Computed values

CaAg4Sb2 (R-3m) was studied in DFT-r2SCAN, where its formation energy equals -0.32 eV/atom. cubic Li2CaHg (#225) was studied in r2SCAN+rVV10, where its formation energy equals -0.25 eV/atom.